First-principles data

4H-SiC (P63mc), Al on C's site, 4H polytype, hexagonal (h) C site, charge +1, 2 unpaired electrons
functional: DFT (PBEsol)
remark: its small supercell probably lowers the symmetry; from a small supercell, whose images affect the defect strongly; sensitive to a small gap between the defect's levels
on-site force constant of Al (softest direction): 13.8 eV/Å²
on-site force constant of Al (intermediate direction): 14.2 eV/Å²
on-site force constant of Al (stiffest direction): 20.3 eV/Å²

2H-aluminum nitride
functional: hybrid DFT (HSE06)
on-site force constant of Al (softest direction): 20.6 eV/Å²
on-site force constant of Al (intermediate direction): 22.8 eV/Å²
on-site force constant of Al (stiffest direction): 22.8 eV/Å²

monoclinic hafnium dioxide (P21/c, #14), Al on the Hf site, net charge -1 e
functional: DFT (PBEsol)
on-site force constant of Al (softest direction): 9.9 eV/Å²
on-site force constant of Al (intermediate direction): 10.9 eV/Å²
on-site force constant of Al (stiffest direction): 15.5 eV/Å²

β-silicon nitride, Al at an interstitial site, net charge +3 e
functional: hybrid DFT (HSE06)
on-site force constant of Al (softest direction): 5.0 eV/Å²
on-site force constant of Al (intermediate direction): 7.0 eV/Å²
on-site force constant of Al (stiffest direction): 7.0 eV/Å²

zinc blende Ge0.5Si0.5, Al at an interstitial site, ordered model, q = +1
functional: DFT (r2SCAN)
on-site force constant of Al (in any direction): 7.4 eV/Å²

zinc blende aluminum arsenide (F-43m, #216)
functional: DFT (r2SCAN)
on-site force constant of Al (in any direction): 10.1 eV/Å²

rhombohedral indium gallium zinc oxide (R3m, #160), Al on the Zn site, ordered model, q = +1
functional: hybrid DFT (HSE06)
remark: its small supercell probably lowers the symmetry
on-site force constant of Al (softest direction): 18.8 eV/Å²
on-site force constant of Al (intermediate direction): 24.3 eV/Å²
on-site force constant of Al (stiffest direction): 24.3 eV/Å²

wurtzite indium(III) nitride (P63mc, #186), Al on the In site, charge state q = 0
functional: DFT (PBEsol)
remark: the host's gap nearly or wholly closes in this functional
on-site force constant of Al (softest direction): 15.9 eV/Å²
on-site force constant of Al (intermediate direction): 16.0 eV/Å²
on-site force constant of Al (stiffest direction): 16.0 eV/Å²

diamond-cubic Ge (Fd-3m), interstitial Al, charge +1
functional: hybrid DFT (HSE06)
remark: from a small supercell, whose images affect the defect strongly
on-site force constant of Al (in any direction): 6.1 eV/Å²

cubic carbon (Fd-3m, #227), substitutional Al, net charge -1 e
functional: hybrid DFT (HSE06)
on-site force constant of Al (in any direction): 44.0 eV/Å²

cubic boron nitride (F-43m, #216), Al at an interstitial site, net charge +3 e
functional: hybrid DFT (HSE06)
on-site force constant of Al (softest direction): 36.7 eV/Å²
on-site force constant of Al (intermediate direction): 36.7 eV/Å²
on-site force constant of Al (stiffest direction): 43.3 eV/Å²

bixbyite indium sesquioxide (Ia-3, #206), Al at an interstitial site, net charge +3 e
functional: DFT (PBEsol)
on-site force constant of Al (softest direction): 25.8 eV/Å²
on-site force constant of Al (intermediate direction): 29.6 eV/Å²
on-site force constant of Al (stiffest direction): 30.9 eV/Å²